Simulation summary

Within MACE-MPA-0 (machine-learned potential), Au<sub>2</sub>Pd<sub>6</sub>V (C2/m) is found to have an E<sub>form</sub> of -0.14 eV per atom.

Within WC, SnAuPt<sub>7</sub> (Imm2) (remark: doubtful: it includes the strain energy of another functional's geometry) is found to have an E<sub>form</sub> of -0.10 eV per atom.

Within PET-OMat-S+D3(BJ) (machine-learned potential), BiGaCl6 (R-3) is found to have an E<sub>form</sub> of -1.27 eV per atom.

Within DFT-LDA, GaAl2C (R-3m) (remark: doubtful: it includes the strain energy of another functional's geometry) is found to have an E<sub>form</sub> of 0.00 eV per atom.

Within DFT (PBEsol), Ta<sub>2</sub>FeGaO<sub>8</sub> (Cm) is found to have an E<sub>form</sub> of -2.35 eV per atom.

AlNaSSe (R3m) was studied in r2SCAN meta-GGA, where its E<sub>form</sub> equals -1.27 eV per atom.

Within DFT (PBEsol), Ga<sub>3</sub>Mn<sub>5</sub> (I4/mcm) is found to have an E<sub>form</sub> of 0.04 eV per atom.

ZnAgSbO<sub>4</sub> (I-4) was studied in DFT (PBEsol), where its E<sub>form</sub> equals -0.95 eV per atom.

Within BEEF-vdW, Hf<sub>3</sub>Si (Cmcm) is found to have an E<sub>form</sub> of -0.25 eV per atom.

IrZrSi (P2<sub>1</sub>/m) was studied in PET-OMAD-S (machine-learned potential), where its E<sub>form</sub> equals -1.14 eV per atom.

Within HSE06 hybrid DFT, In2SbAl2P5 (I-4m2) (remark: doubtful: it includes the strain energy of another functional's geometry) is found to have an E<sub>form</sub> of -0.23 eV per atom.

BaSiP<sub>2</sub>O<sub>8</sub> (C2/m) was studied in SevenNet-0 (machine-learned potential), where its E<sub>form</sub> equals -2.64 eV per atom.

Mg2CdZnTe4 (Pm) was studied in r2SCAN meta-GGA, where its E<sub>form</sub> equals -0.80 eV per atom.

VSnS<sub>3</sub>Se (Pm) was studied in rVV10, where its E<sub>form</sub> equals -0.59 eV per atom.

Within PET-OMat-S (machine-learned potential), FeCu<sub>7</sub> (I4/mmm) is found to have an E<sub>form</sub> of 0.10 eV per atom.

Within DFT (PBEsol), CaCdMn8As4 (P2/m) (remark: doubtful) is found to have an E<sub>form</sub> of -0.17 eV per atom.